rhombohedral BaHfMn₂O₆ (space group R3) by DFT-PBE → calculated energy band gap 0.7 eV
GeSnO3 (space group Amm2) by RPBE → calculated energy band gap 1.1 eV